DFT results

Compound	Space group	System	Theory	Lowest In–Te antisite pair formation energy [eV]
In2SnTe (indium tin telluride)	I-42d	elements: In and Te	r²SCAN+rVV10	1.82